Within r²SCAN-D4/SMD//B3LYP-D4, the aqueous Si-N bond cleavage of SiF2-NH within the ring cluster SiF2NH(SiH2NH)3 (silicon nitride model) by F⁻ (3 further explicit waters, etchant at 1 mol/L, associative path) (remark: this method missed its lab check) is found to have a ΔG‡ for Si-F bond formation via TS3 measured from the separated reactants at 25 °C of 49.0 kJ mol⁻¹, a Gibbs free energy of the fourth intermediate (adduct) relative to the separated reactants at 25 °C of 3.8 kJ mol⁻¹, a Gibbs free energy of the fourth transition state (Si-N bond cleavage) relative to the separated reactants at 25 °C of 15.5 kJ mol⁻¹ and a ΔG of the product complex vs. separated reactants (25 °C) of -38.1 kJ mol⁻¹.
an extra Ir atom in amorphous LaAlO3 (Fermi level at mid-gap) was studied in r²SCAN+rVV10 on r²SCAN geometries (remark: not checked against measurements; a learned potential made the glass), where its q of the most stable charge state equals 1 e.
The removal of one surface atom as SiF4(g) on α-quartz SiO2(10-10) with 7.6 vicinal silanols per nm², after replacing 7.6 OH per nm² by F (1.31 nm² cell) was studied in rev-vdW-DF2//r²SCAN+rVV10 (remark: not checked against measurements; an upper bound), where its energy cost of removal at the easiest site found, with any ligands abstracted from the surface equals 8.20 eV.
ZrSSe on ZrS2 with the S plane at the interface (S-Zr-Se upward), sliding from AbC AbC to AbC BcA stacking (sites lettered from the bottom, anions in capitals, strained to a common lattice) was studied in LDA (remark: not checked against measurements), where its lattice constant equals 3.631 Å, its change in the vacuum-to-vacuum electric potential difference, top minus bottom equals -8.1 mV, its switchable 2D polarization (half the absolute change in out-of-plane dipole moment per unit area) equals 0.036 pC/m, its barrier for layer sliding away from the AbC AbC registry equals 40.20 meV per unit cell, its sliding energy barrier per unit area, starting from AbC AbC stacking equals 3.520 meV Å⁻² and its interlayer sliding barrier out of the AbC BcA stacking equals 0.43 meV per unit cell.
Within HISS, the complex formed by an O-site vacancy and a Ba-on-Hf substitution (V_O–Ba_Hf) in monoclinic HfO2 (on the O site with 3 Hf neighbours at a mean 2.08 Å, net spin 1 μB at charge +1 and 0 μB at charge 0) (remark: one charge is never the lowest (negative U); the host also self-traps holes; such barriers missed their lab check, and real ones can be far lower) is found to have a hole capture barrier E_b (classical, CCD, initial charge state q = 0) of 0.00 eV and a Marcus activation energy for hole capture by the defect in charge state 0 of 0.01 eV.
A C atom (bonded to H and 2 C; one of 5 alike) of intact adsorbed PhSH on (2×2)-O/Ru(0001) (0.25 ML, hcp hollow) (coverage 0.99 per nm²) was studied in RPBE ΔSCF on r²SCAN+rVV10 geometries (remark: not checked against measurements; at best metastable, as a reacted form is lower), where its core-level C 1s binding-energy shift (relative to C bonded to H and 2 C in gaseous PhSH, a mean over 5 such atoms, after adding the adsorbate-free surface's work function) equals -0.80 eV.
Within LAK ΔSCF on r²SCAN geometries, a metal with a share of the trapped electrons at interstitial H (charge -1; with two electrons trapped on metals) in amorphous In-Ga-Zn-O (In:Ga:Zn = 2:1:3) (remark: not checked against measurements; a learned potential made the glass; without the cell's charged background, about 0.2 eV higher per unit of positive charge; some sites may ionize in a larger cell; most sites include a lasting rearrangement of the glass; most sites are probably less stable than at charge +1) is found to have an average Ga 2p binding energy shift for 5 sites occupied by Ga, with respect to the Ga average in the defect-free film of -0.45 eV, a Ga 2p BE shift vs. the defect-free film's Ga mean (lowest of 5 Ga sites) of -0.79 eV and a XPS binding-energy shift of Ga 2p from the gallium average in the defect-free film (highest value among 5 sites where the probed atom is Ga) of -0.30 eV.
An In atom (bonded to 5 O at 2.12 to 2.18 Å) (the higher in coupling of 2 such) in In2O3 with an amorphous structure (defect-free, quenched sample 7) was studied in r²SCAN with semicore states (remark: such values missed their lab check, which had only other elements; a learned potential made the glass), where its ¹¹⁵In NMR quadrupolar coupling parameter C_Q equals 426 MHz.
Within optB88-vdW//rev-vdW-DF2, the TiI3–I bond-breaking step TiI4* → TiI3* + I* on Al-terminated Al3Ti(110) with 5.7 C2H5 nm⁻² preadsorbed (1.4 nm² cell) (remark: the same calculation in rev-vdW-DF2 missed its lab check on clean surfaces' barriers; the saddle has no imaginary mode on a rigid slab; the program warned about an electronic state; the layer rearranges into a higher form than its reference, and a lower one may exist) is found to have an energy barrier for the surface reaction from the adsorbed initial state of 1.05 eV and an apparent activation barrier, referenced to the gas-phase reactant of 0.36 eV.
Within HSE06 on r²SCAN geometries, an O atom (bonded to 1 Ga and 3 Zn; to 1 Ga and 2 Zn without the defect; 3.55 Å from the defect) at interstitial H (charge +1; as a hydroxyl; nearest metals Zn at 2.5 Å, Ga at 2.5 Å, Zn at 2.5 Å, Zn at 2.6 Å and Zn at 2.7 Å) in a-GaZnO (Ga:Zn = 1:5) (remark: such values missed their lab check; a learned potential made the glass) is found to have a ¹⁷O quadrupolar coupling constant C_Q of 3.16 MHz.
Within ωB97M-V/SMD//B3LYP-D4 with 12 explicit outer waters and a learned potential's vibrations, the aqueous conversion of [TiO(H3SiO4)2(OH)2]²⁻ (square pyramidal, singlet, ligand bound by 2 O, protonated at O ×6) to [Ti(H3SiO4)2(OH)4]²⁻ (octahedral, singlet, ligand bound by 2 O, protonated at O ×6) (balanced by liquid water; ligand, in any protonation state: silicate) (remark: not checked against measurements; unsure by about 10 kJ/mol) is found to have a standard ΔG at 25 °C of 9.0 kJ mol⁻¹.
An O atom (bonded to 3 In and 2 Zn; 3.19 Å from the defect) at an O vacancy (charge +2; the missing O was bonded to 2 In and 1 Zn; nearest metals In at 2.1 Å, Zn at 2.2 Å, In at 2.3 Å, Zn at 2.6 Å and Zn at 3.2 Å) in amorphous In-Zn oxide (In:Zn = 1:2) was studied in HSE06 on r²SCAN geometries (remark: such values missed their lab check; a learned potential made the glass), where its ¹⁷O quadrupolar coupling constant C_Q equals -3.36 MHz.
gaseous TiCl3(OtBu) (name: (tert-butoxo)trichlorotitanium) was studied in binary-encounter-Bethe (BEB) theory on G0W0 levels//ωB97X-D3(BJ) (remark: not checked against measurements), where its total electron-impact ionization cross section at the peak equals 26.2 Å² and its electron energy at which the ionization cross section peaks equals 74 eV.
Within B3LYP-D4/C-PCM, the second transition state in the aqueous cleavage of the Si-O bond of Si(OH)-O at a corner of the cube Si8O12, whose other corners bear H (a cluster model of SiO2) by acid hydrolysis with H3O⁺ (3 further explicit waters, etchant at 1 mol/L, associative path; at this point: 2 H transfers) is found to have a Si-O bond distance (bond to the leaving group) of 1.839 Å and a magnitude of the imaginary vibrational frequency of 480 cm^-1.
Within rev-vdW-DF2, SiH2I2 adsorbed on silicon-terminated RhSi(011) with the MnP structure (lattice axes b < a < c) and a precoverage of 8.2 I per nm² (1.58 nm² cell) (remark: this method missed its lab check on clean surfaces) is found to have an adsorption energy E_ads (negative = bound) of -0.53 eV.
Within r²SCAN-D4/SMD//B3LYP-D4, the aqueous cleavage of the Si-Ge bond of SiF3-Ge(SiH3)3 (a cluster model of SiGe) by HF (3 further explicit waters, etchant at 1 mol/L, associative path) (remark: this method missed its lab check; in ωB97M-V/SMD it lies below a neighboring minimum, so is no barrier from that side) is found to have a Gibbs free energy of the first transition state (Si-F bond formation and H transfer) relative to the separated reactants at 25 °C of 24.0 kJ mol⁻¹ and a Gibbs free energy of TS3 (Si–O bond formation with H transfer) relative to the separated reactants at 25 °C of 38.0 kJ mol⁻¹.
substitutional Ta on the Hf site in amorphous Hf41Si11N48 (mean over sites) was studied in RPBE on r²SCAN geometries (remark: not checked against measurements; a learned potential made the glass; the electronic state varies in some hops; sites were chosen for an easy hop of the host's atom), where its jump barrier into an adjacent hafnium vacancy equals 1.75 eV and its activation energy of the vacancy hop relative to that of Hf itself (difference in barriers minus vacancy binding) equals 0.24 eV.
Within r²SCAN+rVV10, the reaction Zr* + 4 F* + iPrOH(g) → ZrF3(OiPr)(g) + HF(g) at the added Zr atom (originally bonded to 6 F) on β-ZrF4(100) with one extra ZrF4 unit (1.54 nm² cell) (remark: this method missed its lab check on which materials etch) is found to have an overall reaction energy per atom removed of 2.39 eV.
the bond-breaking step NH3* → NH2* + H* on chlorine-precovered molybdenum (321), 7.2 Cl nm⁻² (1.11 nm² cell) was studied in RPBE//rev-vdW-DF2 (remark: any barrier to entering the layer is left out), where its apparent activation barrier, referenced to the gas-phase reactant equals 0.58 eV.
Within PBEsol on HSE06 geometries, a Sb-on-N substitution (Sb_N) in AlN (charge +3, spin 3/2, about C3v symmetry, nucleus: N with 4 Al at 1.82 to 1.91 Å, 3.42 Å from the atom with the most spin, mean of 3 alike) (remark: the ground state is unsure) is found to have an a_iso(¹⁴N) of 1.63 MHz, an axial part b of the ¹⁴N hyperfine interaction (A∥ = a_iso + 2b) of 0.99 MHz, a ¹⁴N nuclear quadrupole coupling constant of 0.24 MHz and a spin-up minus spin-down electron count in the atom's Voronoi cell of 0.057 electrons.
Within r2SCAN, near-interface Al_Ga plus F in an a-HfO2/a-InGaZnO4 stack (1.0 Å into the amorphous InGaZnO4 from interface 1) (remark: one site in one model; the glass itself may hold the carrier; the passivant doesn't stay bonded at the defect; includes a wider rearrangement of the stack; involves a charge at which the stack's own anions bond to each other; the same calculation in HSE06 missed its lab check) is found to have a +1/-1 trap level above the valence band edge of amorphous InGaZnO4 of 1.09 eV.
the reaction AlH3(N(CH3)3)* → AlH3* + N(CH3)3* on Al-terminated θ-CuAl2(001) precovered with 2.2 hfac per nm² (1.83 nm² cell, hfac: hexafluoroacetylacetonate) was studied in optB88-vdW//rev-vdW-DF2 (remark: the same calculation in rev-vdW-DF2 missed its lab check on clean surfaces' barriers; the layer has a lower arrangement that the search missed; the surface itself rearranges; counts from the reactant's rearranged layer; the search may have missed a lower arrangement of the layer; no saddle, and the path may rise further), where its maximum energy along the proposed reaction path, relative to the gas-phase reactant equals -1.17 eV.
Within HSE06-D3(BJ) on r²SCAN+rVV10 geometries, parallel bilayer MoSi2N4, AbBcBbA BcCaCcB → AbBcBbA CaAbAaC sliding (under a vertical pressure of 4 GPa, sites lettered from the bottom, anions in capitals) (remark: not checked against measurements) is found to have a change in the vacuum-to-vacuum electric potential difference, top minus bottom of -473.2 mV and a switchable 2D polarization (half the absolute change in out-of-plane dipole moment per unit area) of 2.095 pC/m.
gaseous W(CH3O)(CH3)5 was studied in ωB97X-D3(BJ), where its permanent electric dipole moment (μ) equals 2.24 D.
Within ωB97M-V/C-PCM//B3LYP-D4, the aqueous cleavage of the Si-H bond of SiH2(NH2)-H (a cluster model of hydrogen-rich nitride or polysilazane) by HF (3 further explicit waters, etchant at 1 mol/L, a second alternative to the lowest path found, associative path) (remark: this method missed its lab check) is found to have an effective activation Gibbs energy at 25 °C (maximum rise above the lowest preceding minimum, reactants included) of 125.8 kJ mol⁻¹.
S_C with additional H in the near-interface region of SiO2/4H-SiC(11-20) (2.2 Å into the 4H-SiC from interface 1) was studied in HISS (remark: one site in one model; not checked against measurements), where its energy of the passivation reaction with atoms taken from or returned to H2 molecules, for a Fermi level in the middle of the 4H-SiC band gap (negative when exothermic) equals -0.57 eV.
Within r²SCAN on PBEsol geometries, randomly distributed substitutional Zr on Sc sites in Al3Sc (Pm-3m) (2.9 per 100 lattice sites, or 12% of the Sc sites) is found to have a rough proportion of the projected density of states (PDOS) at the Fermi energy due to scandium of 64 %, a rough proportion of the projected density of states (PDOS) at the Fermi energy due to aluminum of 28 % and a rough proportion of the projected density of states (PDOS) at the Fermi energy due to zirconium of 8 %.
Within rev-vdW-DF2, SiH2I2* → SiH2I* + I* on CoSi(100) (Co/Si-terminated) with 1.3 nm⁻² of preadsorbed N,N'-diisopropylacetamidinate (1.56 nm² cell, iPr-amd: N,N'-diisopropylacetamidinate) (remark: this method missed its lab check on clean surfaces' barriers) is found to have an energy barrier for the surface reaction from the adsorbed initial state of 0.61 eV, a reverse E_a relative to isolated adsorbed products of 1.66 eV and an apparent activation barrier, referenced to the gas-phase reactant of -1.49 eV.
Within r2SCAN, a freestanding (001) thin film (t = 2.14 nm) of Ru2Al3 (I4/mmm) (15 atomic layers, both faces Al-terminated and cut 1.26 Å above the next Ru layer, 300 K, current along [010], by projection on atomic spheres) is found to have a relative contribution of atomic layer 1 from the top (aluminum) to the ballistic conductance of 1.2 %, a relative contribution of atomic layer 2 from the top (ruthenium) to the ballistic conductance of 15.9 %, a relative contribution of atomic layer 3 from the top (aluminum) to the ballistic conductance of 0.7 %, a relative contribution of atomic layer 4 from the top (ruthenium) to the ballistic conductance of 12.9 %, a relative contribution of atomic layer 5 from the top (aluminum) to the ballistic conductance of 1.7 % and a relative contribution of atomic layer 6 from the top (aluminum) to the ballistic conductance of 1.3 %.
Within HSE06, V_O–N complex near the a-HfO2/a-SiO2 interface, model 2 (0.3 Å into the amorphous HfO2 from interface 1) (remark: one site in one model; a lower structure may be missing; not checked against measurements) is found to have a passivation reaction energy referenced to N2 molecules, with the Fermi level at mid-gap of amorphous HfO2 (negative = exothermic) of 0.63 eV and an energy of reaction for passivation from NH3 with 3/2 H2 given off, Fermi energy at midgap of amorphous HfO2 (negative = exothermic) of 1.74 eV.
the reaction CH3CHO* → CH3CO* + H* on Pt(111) was studied in harmonic transition-state theory on RPBE//rev-vdW-DF2 (remark: the reactant is unbound in this method, so this means little), where its log10 k_fwd (s⁻¹) at 200 °C equals 13.0, its log10 k_fwd (s⁻¹) at 300 °C equals 13.1 and its log10 k_fwd (s⁻¹) at 400 °C equals 13.1.
The ligand transfer F* + Ga(CH3)3 → CH3* + GaF(CH3)2, which hands CH3 to a top Zr atom (originally bonded to 5 F and 3 O) on surface-fluorinated monoclinic ZrO2(-111) (F coverage: 18.0 atoms/nm²) (1.33 nm² cell) was studied in HSE06-D3(BJ)//r²SCAN+rVV10 (remark: not checked against measurements; the starting site has a lower form; the surface is metastable, as it has a lower form), where its reactant adsorption energy before reaction (negative means binding) equals -0.63 eV, its ΔE_rxn (separated reactants → separated products) equals 0.89 eV, its energy change from the separated reactants to the products as adsorbed, desorption not included equals -0.60 eV and its product desorption energy equals 1.49 eV.